Relaxed structures from a DFT study of interstitial N near the interface of amorphous Al2O3 on amorphous InGaZnO4

They can include metastable forms and reference structures, such as a clean host or a free molecule. Learned potentials proposed many of the starting structures, and made any amorphous part.

A periodic cell (Al104Ga40In40NO316Zn40, charge -1), relaxed in HSE06:
541
Lattice="11 11 0 -11 11 0 0 0 25.6374" pbc="T T T"
O -3.418 9.465 0.216
O 7.588 9.463 0.204
O 0.274 9.911 0.234
O 0.264 20.897 0.191
Ga -2.686 3.739 0.292
Ga -2.698 14.762 0.308
In 2.594 3.96 0.474
In 2.58 14.951 0.492
O -5.298 7.192 0.636
O 5.712 7.192 0.637
Zn -4.075 11.233 0.644
Zn -7.459 11.558 0.649
Zn 6.93 11.225 0.662
Zn 3.559 11.55 0.679
O -2.008 5.323 1.042
In -7.427 7.515 1.049
In -1.587 9.077 1.045
In -1.583 20.075 1.037
In 3.593 7.525 1.064
O 1.398 7.708 1.113
Ga -5.304 16.312 1.076
O -2.019 16.329 1.091
Ga 5.687 16.307 1.057
O 1.39 18.712 1.093
In -0.035 6.127 1.15
O -5.153 14.227 1.164
O 5.838 14.222 1.17
In -0.044 17.135 1.153
O 3.842 5.404 1.269
O 3.836 16.396 1.284
O -7.643 9.8 1.534
O -1.912 2.682 1.609
Zn 0.001 2.863 1.602
O 3.348 9.809 1.584
O -7.939 13.222 1.613
O 3.049 13.211 1.633
O -1.925 13.689 1.618
Zn -0.017 13.887 1.618
O 0.388 0.931 1.702
O 0.388 11.962 1.726
Zn 1.471 9.642 1.824
Zn -9.525 9.664 1.778
O 0.915 4.455 2.18
O 0.924 15.468 2.175
O -5.173 11.299 2.307
O 5.818 11.292 2.315
O -1.346 7.525 2.503
O -2.188 10.565 2.477
O 8.811 10.568 2.457
O -1.33 18.532 2.505
Ga -5.165 13.117 2.564
Ga 5.832 13.109 2.569
O -4.62 5.57 2.843
Zn -2.567 5.79 2.885
O -4.612 16.564 2.865
Zn -2.551 16.811 2.953
O -6.705 7.704 3.056
O 4.316 7.697 3.065
Ga -0.626 11.291 3.087
Ga 10.376 11.28 3.084
In -6.68 9.878 3.402
Ga -8.122 13.029 3.413
Ga 2.838 13.021 3.431
Zn -2.114 2.837 3.526
O 0.408 9.717 3.478
In 4.272 9.876 3.471
Zn -2.138 13.873 3.532
O 0.434 20.716 3.451
O 1.066 6.701 3.678
O 1.097 17.713 3.661
O -3.821 13.053 3.818
O 7.182 13.059 3.816
Ga -0.249 7.962 3.929
O -6.376 13.677 3.872
O 4.597 13.664 3.862
Zn 4.988 15.674 3.948
Ga -0.226 18.969 3.925
Ga 1.337 4.854 3.962
O -8.042 11.334 4.04
Zn -5.983 15.688 4.011
Ga 1.368 15.877 3.956
In -3.599 10.916 4.136
In 7.39 10.918 4.13
O 2.894 11.345 4.117
O -1.716 4.566 4.222
Zn 2.892 7.096 4.229
In -4.995 7.331 4.286
In 6.042 7.342 4.305
O -1.687 15.558 4.283
Zn 2.897 18.125 4.277
O 1.669 2.986 4.361
O -4.94 9.384 4.362
O 6.032 9.392 4.395
O 1.639 14.012 4.361
O -0.862 1.44 4.485
O 3.207 5.168 4.548
O -0.881 12.459 4.482
O 3.22 16.184 4.565
O -3.116 6.932 5.003
Zn -9.323 10.172 4.951
Zn 1.602 10.172 5.029
O -3.074 17.932 5.015
O -7.981 8.82 5.148
O 2.953 8.814 5.09
O -2.233 10.091 5.506
O 8.774 10.084 5.45
Ga -5.294 13.4 5.51
Ga 5.657 13.41 5.5
O 6.138 15.211 5.508
O -4.82 15.2 5.559
Zn 0.156 2.872 5.668
O -0.376 8.107 5.717
Zn 0.117 13.99 5.668
O -0.312 19.118 5.706
O 0.83 4.894 5.856
In -2.765 5.039 5.905
O 6.444 11.836 5.881
O -4.425 11.871 5.938
O 0.868 15.936 5.877
In -2.729 16.062 5.981
O -5.95 6.846 6.125
O 5.035 6.825 6.1
In 2.78 4.033 6.349
In 2.781 15.065 6.387
In -1.232 11.563 6.502
In -2.338 8.253 6.563
In 9.846 11.412 6.576
O -6.873 13.298 6.567
O 4.101 13.354 6.588
In -2.26 19.301 6.628
Zn 0.27 6.535 6.694
O 0.816 10.747 6.72
O -9.976 10.806 6.651
Zn 0.3 17.566 6.735
In 3.835 8.283 6.902
O -1.225 2.525 7.047
In -7.123 8.299 6.976
O -1.273 13.618 7.03
Zn -8.269 11.92 7.11
Zn 2.707 11.95 7.104
O 1.509 2.572 7.203
O 1.477 13.564 7.184
O -1.621 6.322 7.347
O -6.794 10.382 7.348
O 4.069 10.392 7.264
Zn 5.621 16.374 7.34
Zn -5.37 16.389 7.387
O -1.573 17.349 7.382
O 1.7 7.702 7.592
In 6.303 10.798 7.623
O -3.569 4.434 7.715
In -4.633 10.844 7.691
O 1.728 18.703 7.66
O -3.936 8.84 7.797
O 7.043 8.798 7.792
O -3.524 15.498 7.814
Ga 0.854 20.351 7.84
Ga 0.807 9.32 7.916
O 3.968 4.481 7.981
O 3.974 15.512 8.042
O 8.305 11.478 8.067
O -0.932 20.491 8.137
O -2.57 11.456 8.164
In 8.053 13.552 8.424
In -2.902 13.611 8.508
Ga -6.619 13.707 8.531
O -0.892 9.072 8.611
O -4.92 12.93 8.638
O 6.054 12.93 8.645
Ga 4.381 13.711 8.572
In 0.202 3.027 8.774
In 0.265 14.03 8.824
Zn -2.502 5.538 8.962
O 4.149 8.319 8.975
O -6.783 8.333 9.068
O -7.684 12.159 9.113
O 3.29 12.173 9.102
Zn -2.364 16.587 9.053
O -5.076 6.091 9.236
Ga -7.107 10.223 9.244
Ga 3.852 10.213 9.17
O 5.846 6.086 9.26
O -9.046 9.769 9.344
O 1.943 9.763 9.372
O -0.073 1.119 9.514
O -0.029 12.1 9.546
O -1.632 3.82 9.584
Zn 2.25 7.606 9.557
In -4.687 8.123 9.603
In 6.269 8.108 9.609
O -1.517 14.82 9.631
O 5.657 10.415 9.681
Zn 2.137 18.683 9.675
O -5.282 10.408 9.85
In 9.369 10.815 9.772
O 1.591 3.924 10.009
In -1.65 10.974 10.007
Ga -1.041 7.923 10.1
Zn -9.394 11.513 10.123
O 1.669 14.898 10.054
O -2.696 7.069 10.195
Zn 1.664 11.51 10.166
Ga 4.655 16.28 10.282
Ga 4.645 5.282 10.36
O 0.443 6.926 10.357
O -6.541 14.421 10.354
O 4.504 14.416 10.385
O -2.729 17.958 10.395
Zn 6.153 12.171 10.515
Zn -4.855 12.361 10.54
O 8.122 12.424 10.555
O -2.897 12.567 10.59
O 0.424 17.959 10.572
O 3.198 17.441 10.744
O 3.158 6.426 10.771
Ga 2.813 3.025 11.147
Ga -1.181 18.636 11.116
Ga 2.863 14.018 11.21
O -1.28 9.378 11.284
O -1.104 20.498 11.255
In 1.215 5.364 11.549
In -1.945 2.917 11.569
In 1.28 16.372 11.645
O 5.93 8.367 11.669
O -8.827 12.417 11.683
O 2.158 12.424 11.741
In -1.785 13.945 11.713
O -7.484 9.353 11.764
Zn -3.498 6.295 11.946
Ga -6.713 7.487 11.939
O -4.997 8.407 11.945
O 3.472 9.379 11.909
O -5.558 5.882 11.962
Ga 4.258 7.516 11.986
O 5.301 5.839 12.062
Zn -3.728 17.225 12.125
O -0.124 3.387 12.222
Zn -5.784 10.261 12.181
O -5.683 12.146 12.224
O 5.437 12.021 12.274
O -0.127 14.913 12.305
O -3.139 15.36 12.35
O -2.836 4.573 12.429
O 2.73 4.222 12.515
Zn 5.295 10.094 12.456
O 2.892 15.254 12.536
O -0.886 12.177 12.779
O -1.491 18.669 12.991
Ga -1.184 8.878 13.063
O 10.426 11.549 13.079
Ga 0.939 12.29 13.1
Ga -0.68 20.624 13.141
Ga 1.128 1.295 13.17
O -2.673 7.706 13.226
Ga 2.332 9.135 13.342
O 0.576 8.243 13.359
Ga -8.388 9.234 13.392
Zn 4.448 15.835 13.422
Zn 4.24 4.846 13.487
O 0.459 5.543 13.535
O 3.28 7.354 13.525
O 3.461 18.448 13.541
O 0.852 19.569 13.52
N -2.661 18.088 13.638
Ga -5.112 12.894 13.747
Ga 6.064 12.927 13.693
O 7.945 13.142 13.749
O 0.791 16.745 13.703
Ga -4.266 8.415 13.806
Al -0.055 3.917 13.898
O 1.477 10.742 13.941
O -9.012 10.908 13.992
O -3.255 13.184 13.989
O -5.325 14.671 13.988
O 5.954 14.733 13.972
Al -3.498 14.988 14.025
Al -3.206 4.037 14.074
O -4.672 10.167 14.092
Al 0.119 15.161 14.072
O 6.393 10.02 14.2
O 1.027 13.644 14.283
O 0.968 2.596 14.419
Ga 7.265 8.417 14.487
O -1.507 9.894 14.542
Al 0.654 6.917 14.552
O 9.388 9.832 14.726
Al 0.733 18.177 14.652
In -1.718 11.996 14.77
O -1.552 15.294 14.811
O -1.53 3.874 14.894
In 9.336 11.984 14.927
O -3.536 5.544 15.062
O 3.072 9.224 15.141
O -7.699 9.249 15.225
O -3.77 16.341 15.169
Al 3.638 7.499 15.341
O -5.193 7.588 15.275
O 4.175 16.677 15.325
O 4.072 5.672 15.381
Al -7.258 7.506 15.359
O 5.701 7.555 15.418
O -5.708 12.366 15.449
O 5.348 12.403 15.368
Al -2.102 17.04 15.398
O -0.784 7.208 15.513
O 1.935 6.723 15.688
Al -8.903 10.438 15.735
Al 1.905 10.428 15.684
Al -4.779 10.883 15.71
Al 6.186 10.878 15.748
O -0.73 18.222 15.658
O 3.086 14.406 15.846
O 2.056 17.838 15.766
O 3.044 3.393 15.896
Al -5.152 5.688 15.875
Al 5.713 5.723 16.005
Al -2.31 6.444 16.018
Al -1.16 8.93 15.99
Al 1.384 13.562 16.045
O 0.7 15.308 16.104
Al 2.473 16.078 16.063
Al 1.386 2.543 16.178
Al 2.455 5.051 16.161
Al -1.184 19.88 16.208
O 8.045 8.368 16.285
O -3.139 11.268 16.263
O 7.797 11.356 16.286
O 2.17 12.012 16.305
O -0.541 12.977 16.267
O 0.533 20.649 16.319
O 0.683 4.269 16.413
O -2.761 8.188 16.391
O 0.414 9.664 16.411
O -8.788 12.018 16.401
Al -6.42 13.736 16.448
Al 4.608 13.737 16.4
O -0.478 1.884 16.507
Al -1.154 3.597 16.723
Al -1.225 14.622 16.664
O -5.402 9.716 16.847
O 5.759 15.077 16.779
O 5.511 9.741 16.895
O -5.339 15.082 16.882
Al -4.435 8.185 16.978
Al 6.471 8.146 17.059
O -2.079 16.197 17.132
O -2.061 5.162 17.229
O -2.946 13.852 17.2
O -6.983 7.638 17.332
O 3.885 7.677 17.328
O 8.084 13.833 17.272
O -4.351 6.357 17.418
O -4.467 17.343 17.535
Al -3.713 4.344 17.644
Al -3.723 15.417 17.564
O -8.246 10.156 17.706
O 2.677 10.184 17.697
Al -6.782 9.296 17.843
Al -3.093 12.199 17.768
Al 7.888 12.19 17.827
O 2.537 16.221 17.845
O 2.561 5.243 17.918
Al 4.131 9.318 17.87
O 4.273 12.91 17.916
O -6.72 12.904 17.965
Al 0.996 20.586 18.037
Al 0.938 9.59 18.128
Al 2.601 12.062 18.139
O 1.496 13.579 18.064
O 1.525 2.558 18.158
Al -8.37 12.062 18.201
Al 2.729 17.887 18.316
Al 2.719 6.893 18.407
O -0.87 20.077 18.41
Al 1.112 4.332 18.548
O -0.702 14.514 18.479
O -0.716 3.502 18.569
O 1.361 7.963 18.612
Al 1.153 15.326 18.592
O 1.359 18.959 18.55
Al -0.119 1.793 18.711
O -0.81 9.104 18.656
O -4.491 11.556 18.658
O 6.478 11.56 18.682
O -4.223 8.48 18.75
O 6.761 8.48 18.797
O -10.151 11.169 18.848
O 9.321 11.812 18.777
O -1.664 11.86 18.758
Al -0.11 12.833 18.758
O 0.097 5.767 18.901
O 0.846 11.226 18.869
O 0.112 16.743 18.861
Al -3.787 6.769 19.191
Al -1.558 16.056 19.189
Al -3.783 17.751 19.204
Al -0.312 18.422 19.237
Al -1.541 5.048 19.256
Al -0.322 7.445 19.331
O -3.504 15.732 19.332
O -3.535 4.737 19.363
O -2.062 6.825 19.407
O -2.047 17.837 19.379
Al -5.871 12.508 19.484
Al 5.089 12.508 19.476
O -6.431 9.348 19.629
O 4.538 9.35 19.644
Al 9.476 10.272 19.616
Al -1.519 10.349 19.68
Al -4.606 9.971 19.793
Al 6.371 9.974 19.806
O -7.677 11.878 19.926
O 3.321 11.883 19.891
O 3.449 17.756 19.936
O 3.479 6.752 19.994
O 1.842 4.27 20.333
O 1.877 15.254 20.32
O -5.063 6.381 20.368
O 5.973 6.38 20.424
O 0.437 1.875 20.496
O -3.008 10.21 20.524
O 7.998 10.183 20.504
O 0.451 12.932 20.502
O -5 13.792 20.469
O 5.956 13.807 20.456
Al -6.149 7.769 20.73
Al -10.022 11.158 20.721
Al 4.863 7.764 20.767
O -8.915 9.733 20.85
Al 0.976 11.205 20.755
Al -4.83 15.606 20.789
Al 6.143 15.621 20.799
O 2.05 9.759 20.865
O -5.432 11.346 20.883
O 5.552 11.358 20.894
O -1.212 15.693 20.924
O -1.222 4.699 20.977
O 0.114 7.462 21.048
Al -7.235 10.458 20.951
Al 3.745 10.46 20.961
Al 2.949 16.484 21.037
O 0.123 18.47 20.961
O -0.545 21.295 21.043
Al 2.948 5.459 21.061
O -0.573 10.418 21.12
Al 1.304 3.01 21.45
O -4.786 8.78 21.452
O 6.194 8.809 21.477
Al 1.32 14.035 21.483
O 4.37 4.545 21.634
O 4.365 15.58 21.64
Al 0.082 5.76 21.836
Al 1.67 8.167 21.792
Al -4.389 12.651 21.82
Al 6.58 12.669 21.809
Al 0.054 16.787 21.779
Al 1.669 19.154 21.751
O -7.37 8.233 22
O 3.621 8.284 22.017
Al -3.403 9.619 22.138
Al 7.595 9.631 22.129
O 1.824 17.278 22.137
O 1.852 6.285 22.175
O 8.244 13.344 22.234
O -3.819 4.854 22.309
O -2.724 13.338 22.251
O -3.804 15.834 22.31
Al -2.141 4.189 22.399
Al -2.114 15.2 22.377
O -10.01 11.403 22.534
O -8.319 13.43 22.486
O 2.694 13.468 22.509
O 0.478 3.983 22.641
O 1.009 11.467 22.562
O 0.447 14.995 22.638
O -7.136 10.921 22.758
O 3.865 10.947 22.766
Al -0.4 21.201 22.847
Al -0.392 10.245 22.894
Al -6.862 14.335 22.901
Al 4.145 14.379 22.922
O -1.938 9.074 22.994
O 9.053 9.068 22.977
O -4.01 11.101 23.006
O 7 11.118 23.008
O -1.194 5.927 23.114
O -5.39 13.376 23.124
O 5.606 13.403 23.128
O -1.216 16.943 23.056
O 0.768 8.861 23.286
Al -8.546 11.831 23.289
Al 2.474 11.867 23.322
O 0.749 19.81 23.251
O -5.961 6.445 23.616
O 5.042 6.463 23.586
Al -6.842 7.912 23.626
Al 4.155 7.925 23.634
Al -4.414 5.76 23.717
Al -5.649 10.838 23.724
Al 5.355 10.84 23.728
Al -4.419 16.755 23.701
Al -1.717 18.455 23.747
Al -1.706 7.457 23.761
Al 8.679 12.7 23.844
Al -2.286 12.738 23.872
O 9.975 11.513 24.149
O -1.691 3.527 24.177
O -3.408 7.162 24.186
O -5.629 9.13 24.236
O 5.371 9.138 24.247
O -1.007 11.534 24.193
O -1.681 14.552 24.199
O -3.412 18.157 24.178
Al 0.095 3.922 24.319
Al 0.104 14.933 24.326
O -6.936 14.469 24.665
O 4.062 14.479 24.685
O 2.832 19.043 24.743
O 2.84 8.057 24.766
O -8.866 11.533 24.95
Al 1.05 8.397 25.015
O 2.149 11.542 24.977
Al -5.281 13.647 25.013
Al 5.716 13.646 25.022
Al 1.041 19.373 24.987
O -4.302 4.608 25.101
O -4.305 15.616 25.099
O 1.002 5.113 25.222
O -0.724 7.665 25.227
Al -4.437 8.218 25.182
Al 6.567 8.215 25.178
O -5.801 11.813 25.213
O 5.199 11.815 25.215
O -3.492 12.963 25.173
O 7.505 12.957 25.172
O 1.002 16.133 25.218
O -0.737 18.647 25.215
O 0.55 2.551 25.313
O 0.573 13.57 25.33
Al 0.419 0.728 25.464
Al 0.441 11.744 25.5
